Simulation summary

When monoclinic BiSc6Sb5 in C2/m is calculated with r²SCAN+rVV10, the plasma frequency is 2.66 eV, the rms Fermi velocity is 6.88 ×10⁵ m/s, the resistivity times mean free path is 48.7 ×10⁻¹⁶ Ω m², the lowest plasma frequency is 2.61 eV, the highest plasma frequency is 2.70 eV and the resistivity times mean free path along best axis is 47.3 ×10⁻¹⁶ Ω m².

When tetragonal SnIn4Zn3Sr2 in P-4m2 is calculated with DFT (r2SCAN), the plasma frequency is 4.42 eV, the rms Fermi velocity is 8.41 ×10⁵ m/s, the resistivity times mean free path is 22.9 ×10⁻¹⁶ Ω m², the lowest plasma frequency is 1.97 eV, the highest plasma frequency is 5.23 eV and the resistivity times mean free path along best axis is 16.9 ×10⁻¹⁶ Ω m².

We ran DFT (r2SCAN) on tetragonal Al2Fe5W in I4/mmm and found that its plasma frequency is 2.12 eV, its rms Fermi velocity is 1.83 ×10⁵ m/s, its resistivity times mean free path is 22.2 ×10⁻¹⁶ Ω m², its lowest plasma frequency is 1.95 eV, its highest plasma frequency is 2.20 eV and its resistivity times mean free path along best axis is 21.0 ×10⁻¹⁶ Ω m².

When hexagonal CuPdSr2P2 in P-6m2 is calculated with DFT (r2SCAN), the plasma frequency is 3.63 eV, the rms Fermi velocity is 7.38 ×10⁵ m/s, the resistivity times mean free path is 28.7 ×10⁻¹⁶ Ω m², the lowest plasma frequency is 0.10 eV, the highest plasma frequency is 4.45 eV and the resistivity times mean free path along best axis is 19.2 ×10⁻¹⁶ Ω m².

We ran DFT (r2SCAN) on PtInTe in Pca21 and found that its plasma frequency is 3.82 eV, its rms Fermi velocity is 4.74 ×10⁵ m/s, its resistivity times mean free path is 17.2 ×10⁻¹⁶ Ω m², its lowest plasma frequency is 2.67 eV, its highest plasma frequency is 5.08 eV and its resistivity times mean free path along best axis is 10.4 ×10⁻¹⁶ Ω m².

When hexagonal Al3Hf2C4 in P63/mmc is calculated with DFT (r2SCAN), the plasma frequency is 3.98 eV, the rms Fermi velocity is 8.69 ×10⁵ m/s, the resistivity times mean free path is 27.0 ×10⁻¹⁶ Ω m², the lowest plasma frequency is 0.70 eV, the highest plasma frequency is 4.85 eV and the resistivity times mean free path along best axis is 18.2 ×10⁻¹⁶ Ω m².

When orthorhombic Rh2LaP in Cmcm is calculated with DFT (r2SCAN), the plasma frequency is 3.26 eV, the rms Fermi velocity is 4.00 ×10⁵ m/s, the resistivity times mean free path is 19.7 ×10⁻¹⁶ Ω m², the lowest plasma frequency is 2.75 eV, the highest plasma frequency is 3.83 eV and the resistivity times mean free path along best axis is 14.7 ×10⁻¹⁶ Ω m².

When orthorhombic AlAg6Mg5 in Immm is calculated with DFT (r2SCAN), the plasma frequency is 7.29 eV, the rms Fermi velocity is 12.1 ×10⁵ m/s, the resistivity times mean free path is 11.6 ×10⁻¹⁶ Ω m², the lowest plasma frequency is 7.03 eV, the highest plasma frequency is 7.49 eV and the resistivity times mean free path along best axis is 10.9 ×10⁻¹⁶ Ω m².

We ran DFT (r2SCAN) on Ag2CoSn3Se8 in R-3m and found that its plasma frequency is 1.03 eV, its rms Fermi velocity is 2.23 ×10⁵ m/s, its resistivity times mean free path is 119 ×10⁻¹⁶ Ω m², its lowest plasma frequency is 1.00 eV, its highest plasma frequency is 1.04 eV and its resistivity times mean free path along best axis is 114 ×10⁻¹⁶ Ω m².

When rhombohedral Pt4Er3 in R-3 is calculated with DFT (r2SCAN), the plasma frequency is 3.03 eV, the rms Fermi velocity is 4.60 ×10⁵ m/s, the resistivity times mean free path is 26.6 ×10⁻¹⁶ Ω m², the lowest plasma frequency is 2.93 eV, the highest plasma frequency is 3.22 eV and the resistivity times mean free path along best axis is 23.5 ×10⁻¹⁶ Ω m².

We ran r²SCAN+U on rhombohedral PbMn3B4O12 in R32 and found that its plasma frequency is 1.16 eV, its rms Fermi velocity is 1.80 ×10⁵ m/s, its resistivity times mean free path is 66.6 ×10⁻¹⁶ Ω m², its lowest plasma frequency is 1.05 eV, its highest plasma frequency is 1.36 eV and its resistivity times mean free path along best axis is 47.9 ×10⁻¹⁶ Ω m².

When monoclinic InAg6MgBa2 in C2/m is calculated with DFT (r2SCAN), the plasma frequency is 3.13 eV, the rms Fermi velocity is 4.68 ×10⁵ m/s, the resistivity times mean free path is 25.2 ×10⁻¹⁶ Ω m², the lowest plasma frequency is 2.48 eV, the highest plasma frequency is 3.64 eV and the resistivity times mean free path along best axis is 19.9 ×10⁻¹⁶ Ω m².